Computed values

rev-vdW-DF2 predicts that Mo4SSe3Te4 (Pm) (remark: doubtful) has a conduction-band effective mass of 0.64 m₀.

PET-OMat-S (machine-learned potential) gives CdZnSSe (R3m, no. 160) ((0001) in-plane biaxial strain of -0.5%) an elastic strain energy of 0.343 meV/atom and an average in-plane stress (tensile positive) of -0.460 GPa.

PET-OMat-S (machine-learned potential) gives Li2Co3TaO8 (R-3m, no. 166) (remark: without LO-TO splitting) a highest-frequency Γ mode without LO–TO splitting of 703 cm-1.

r²SCAN predicts that a sheet of In3GaSe3S has a calculated energy gap of 1.85 eV.

r²SCAN predicts that HfGe2SiO8 (C2/m, no. 12) (using the HfTi2SiO8 cell parameters) has an average distance from each atom to its closest neighbor of 1.872 Å and a mean bond length between the Ge site and its 6 nearest neighbours of 1.942 Å.

GLLB-SC gives a sheet of In2TeSe a calculated energy gap of 2.06 eV.

revTPSS predicts that Pb2NbTiO6 (P4/mmm, no. 123) has a density of states within about 0.2 eV of the Fermi energy of 0.227 states/eV per atom.

rev-vdW-DF2 predicts that VS2 (P-3m1, no. 164) (remark: doubtful: it includes the strain energy of another functional's geometry) has a ΔH_f of -1.03 eV atom⁻¹.

GGA-PBEsol gives Ba2TiRuO6 (P4/mmm, no. 123) an elastic stiffness c13 of 108.5 GPa, an elastic stiffness c33 of 326.7 GPa, an elastic stiffness c44 of 108.3 GPa, a maximum site-projected spin moment of 0.172 μ_B, an isotropic Poisson ratio (VRH) of 0.263 and a longitudinal sound velocity v_l (polycrystalline) of 6.814 km/s.

Stillinger-Weber (force field) gives a 2D sheet of WSSe (+1.5% equibiaxial in-plane strain) an elastic strain energy of 6.191 meV/atom and a mean in-plane 2D stress (positive = tensile) of 2.142 N/m.

PBE+D3(BJ) predicts that AlCu (Pmmn) (+3.6% biaxial strain in the (010) plane) has a density of states within about 0.2 eV of the Fermi energy of 0.277 states/eV per atom, a mean Fermi speed of 8.328 10⁵ m/s and an average in-plane stress (tensile positive) of 3.628 GPa.

GGA-PBEsol gives Zn2GeSiN4 (Pc, no. 7) ((010) in-plane biaxial strain of -1.5%) a volume of 10.6 A^3/atom.

HSE predicts that CuAu-ordered AlGaAs2 (P-4m2, no. 115) has a calculated energy gap of 1.70 eV.

GGA-PBE predicts that Ni (Fm-3m, no. 225) (remark: doubtful) has a density ρ of 8.948 g/cc, an average distance from each atom to its closest neighbor of 2.488 Å and a mean bond length between the Ni site and its 12 nearest neighbours of 2.488 Å. As measured, it has a density of 8.9 g/cm³ (fcc, 298 K).

optB88-vdW predicts that Ti3Co3Ge2Si (P-6, no. 174) has a ΔH_f of -0.62 eV atom⁻¹.

MACE-MPA-0 (machine-learned potential) gives Al4P2BiSb (Pmm2, no. 25) (+1.2% uniaxial deformation along [010]) an elastic strain energy of 0.769 meV/atom and a uniaxial stress σ (positive in tension) of 0.806 GPa.

PBE+D3(BJ) gives La4S3Te3 (R3m, no. 160) a calculated smallest valence-to-conduction band gap at the same k-point of 0.967 eV.

PBE+U predicts that EuPt2Ge (Pnma, no. 62) has a net magnetization of 1.75 μB/atom.

DFT-LDA gives Sn2GeSiO8 (Cmm2) (remark: doubtful: it includes the strain energy of another functional's geometry) a ΔH_f of -2.22 eV atom⁻¹.

GGA-PBE predicts that VMnP2S6 (C2, no. 5) (remark: doubtful) has a hole effective mass (harmonic mean over directions) of 2.690 m₀.

GGA-PBE gives CsCl-type HfCo (pressure: 12 GPa) (remark: not the ground state; doubtful) a net magnetization of 0.00 μB/atom.

PBE+D3(BJ) predicts that MgZnCu (Imma, no. 74) has a density of states within about 0.2 eV of the Fermi energy of 0.232 states/eV per atom.

revPBE gives BaSrTi2Se6 (P4/mmm) (at 2 GPa) (remark: doubtful) a density of states within about 0.2 eV of the Fermi energy of 0.316 states/eV per atom.

GGA-PBE predicts that hexagonal Pr2O3 ((10-10) in-plane biaxial strain of -2%) has a density of states within about 0.2 eV of the Fermi energy of 1.784 states/eV per atom, a DOS spin polarization near E_F of 100 %, a maximum site-projected spin moment of 1.875 μ_B, an elastic strain energy of 5.842 meV/atom and an average in-plane stress (tensile positive) of -2.096 GPa.